| Compound | Symmetry | System | Theory | Remark | Result |
|---|---|---|---|---|---|
| zinc-blende InP | F-43m | P on In's site, charge 0, C3v symmetry, local vibrational mode: the 3rd highest of 6, mostly of atoms other than the defect's P, in a phonon gap | HSE06 at r2SCAN's lattice | its lab check passed, but had no case like this | harmonic wavenumber (64-site cell, one k-point) 278 cm-1 |
| gas-phase dissociative ionization e⁻ + Hf(CF3)(NMe2)3 → Hf(CF3)(NMe2)2 + NMe2⁺ (rearranged) + 2 e⁻ | - | - | B2GP-PLYP-D3(BJ)//ωB97X-D3(BJ) | not checked against measurements | thermochemical threshold energy at 0 K 10.20 eV |
| 4H-silicon carbide | - | beryllium–phosphorus defect pair (Be_Si–P_C), in its lowest form at each charge | DFT-HSE06 | not checked against measurements | relaxation volume (charge 0) 7.8 Å³; slope of the formation energy with tensile biaxial strain in the (001) plane (charge 0) -165 meV/%; slope of the formation energy with tensile strain under uniaxial stress along [100] (charge 0, minimum over orientations) -119 meV/%; slope of the formation energy with tensile strain under uniaxial stress along [100] (charge 0, maximum over orientations) -38 meV/% |
| (001)Si/Si4O5N2 structure | - | Si atom (bonded to 1 F at 1.58 Å, 2 O at 1.64 to 1.65 Å and 1 N at 1.75 Å; bonded to the added F; 2.4 Å into the amorphous Si4O5N2 from the interface) at an O vacancy with added F (charge 0; spin moment 1 μB; 2.1 Å into the amorphous Si4O5N2 from the interface) in a stack | PBEsol ΔSCF on HSE06 geometries | atoms' shifts narrowly missed their lab check; one small model of the interface; the frozen core made Si's shifts 12% too large in test molecules; includes this model's interface dipole | initial-state part of the Si 2p shift (relative to the mean line inside the Si without the defect) 2.11 eV; final-state (screening) part of the Si 2p shift (relative to the mean line inside the Si without the defect) 1.84 eV |
| interstitial H near the interface of Si3N4 on GaN(1-100) | - | 2.2 Å into the GaN from interface 2, bonded to 1 N at charge +1, bonded to 3 Ga at charge -1 | TASK | one site in one model; a metastable level in HSE06; its rebonding leaves an atom further out short of a bond; the defect moves or rebonds away from this site; the H stays a proton, with its electrons on the stack's own atoms; the same calculation in HSE06 missed its lab check | transition level above valence band of GaN (+1/0) 2.92 eV; transition level above valence band of GaN (0/-1) 2.17 eV |
| initially bare Au(100), after adsorbing 23.8 H per nm² | - | 1.34 nm² cell | r2SCAN+rVV10 | a rebuilt layer, which a real surface needn't reach | mean Bader charge before the modification (lifted surface Au bonded to 4 H of the added atoms) -0.05 e; mean Bader charge after the modification (lifted surface Au bonded to 4 H of the added atoms) 0.19 e; mean length of the intact back bonds to Au before the modification (lifted surface Au bonded to 4 H of the added atoms) 2.900 Å; mean length of the intact back bonds to Au after the modification (lifted surface Au bonded to 4 H of the added atoms) 2.934 Å |
| F-43m BAs with [C_B] = 1.1×10²¹ cm⁻³ (3.12% of B sites) | - | periodic array of neutral dopants, at the undoped r2SCAN lattice, no spin-orbit coupling | LAK on r2SCAN geometries | the same calculation in HSE06 missed its lab check | calculated change in the band gap (undoped host with as many electrons in jellium) -0.009 eV; optical effective mass (undoped host with as many electrons in jellium) 0.377 m_e; unscreened plasma energy (undoped host with as many electrons in jellium) 2.04 eV |
| IrF6 adsorbed on Ir(111) with a precoverage of 5.8 CO nm⁻² | - | 1.03 nm² cell | rev-vdW-DF2 | - | net Bader charge on the adsorbate -1.44 e; work function change on adsorption 0.95 eV; highest harmonic wavenumber of the adsorbate 617 cm-1 |
| clean wurtzite ZnO(10-10) | - | surface Zn atom (bonded to 3 O, and to F of the adsorbate; 0.2 Å above the adsorbate-free surface's top heavy atom; one of 2 alike) beside reacted ClF3 (split into ClF2 (on O and Zn) and F (on Zn)), coverage 0.75 per nm² | r2SCAN ΔSCF on r2SCAN+rVV10 geometries | its lab check passed, but had no case like this; other products may be lower | core-level Zn 2p3/2 binding-energy shift (relative to the substrate's own line) 0.84 eV; initial-state part of the Zn 2p3/2 shift (relative to the substrate's own line) 0.37 eV; final-state (screening) part of the Zn 2p3/2 shift (relative to the substrate's own line) 0.47 eV |
| amorphous In-Ga-Zn-O (In:Ga:Zn = 2:1:3) | - | Zn atom (bonded to 4 O at 1.94 to 2.02 Å), defect-free, quenched sample 4 | LAK on r2SCAN geometries | such values missed their lab check; a learned potential made the glass | quadrupole coupling C_Q of ⁶⁷Zn -7.5 MHz |
| reaction Hf(CH3O)(MeCp)2* → Hf(CH3O)(MeCp)* + (MeCp)* on Si-terminated HfSi(210) (axes b < c < a) | - | - | harmonic transition-state theory on RPBE//rev-vdW-DF2 | DFT didn't follow the whole path | log10 of the forward rate constant in s⁻¹ (200 °C) 6.0; log10 of the forward rate constant in s⁻¹ (300 °C) 7.3; log10 of the forward rate constant in s⁻¹ (400 °C) 8.2; log10 of the backward rate constant in s⁻¹ (300 °C, per site at unit coverages) 2.0 |
| HfO2 (polar orthorhombic, No. 29) doped with Sr and Mo on 3.12% and 3.12% of the cation sites respectively | - | stress-free, one quasi-random Hf30SrMoO64 cell | r2SCAN+rVV10 | not checked against measurements | lattice constant a 5.246 Å; lattice constant b 5.032 Å; lattice constant c 5.061 Å |